DFT results

DFT-LDA gives CsCl-type IrAl ([110] axis strained uniaxially by +3%) an average Fermi velocity of 3.687 10⁵ m/s, a strain energy of 11.64 meV atom⁻¹ and a uniaxial stress (+ tensile, − compressive) of 9.132 GPa.

rSCAN gives alpha-Ti (P63/mmc) (+2.25% shear strain between [0001] and [11-20]) an average Fermi velocity of 2.940 10⁵ m/s, a strain energy of 1.701 meV atom⁻¹ and a shear stress τ of 1.182 GPa.

r2SCAN meta-GGA predicts that Pd3Al (Cmmm) (with the lattice vectors of Ni3Al) (remark: doubtful) has an average Fermi velocity of 5.428 10⁵ m/s.

HSE06 hybrid DFT predicts that Pd2CuGa (P4/mmm) (-1.6% biaxial strain in the (001) plane) (remark: doubtful) has an average Fermi velocity of 6.837 10⁵ m/s.

AM05 predicts that palladium monotelluride (PdTe) (P6_3mc) (remark: doubtful) has an average Fermi velocity of 5.322 10⁵ m/s.

MS1 gives D022-type trinickel aluminide an average Fermi velocity of 1.814 10⁵ m/s.

r2SCAN meta-GGA predicts that GdSn (Pm-3m) (with the lattice vectors of LaSn) has an average Fermi velocity of 4.332 10⁵ m/s, a spin polarisation near the Fermi level of 46.36 % and a maximum atom-resolved spin moment of 6.950 Bohr magnetons.

DFT (PBEsol) gives elemental sulfur (S) (Pm-3m) (remark: doubtful) an average Fermi velocity of 15.27 10⁵ m/s.

vdW-DF3-opt2 gives HfAuCuIn (F-43m) (with the lattice vectors of HfPdCuIn) (remark: doubtful) an average Fermi velocity of 7.105 10⁵ m/s.

MS1 predicts that Au3Pd (I4/mmm) (with the lattice vectors of Au3Cu) (remark: doubtful) has an average Fermi velocity of 9.883 10⁵ m/s.

WC gives B2 MnPd ((111) biaxial strain, ε∥ = -3%, ε⊥ = 0) (remark: not the ground state; doubtful) an average Fermi velocity of 4.699 10⁵ m/s.

DFT (PBEsol) predicts that TiNbMn2 (P4/mmm) (on the lattice of HfNbMn2) (remark: doubtful) has an average Fermi velocity of 3.666 10⁵ m/s.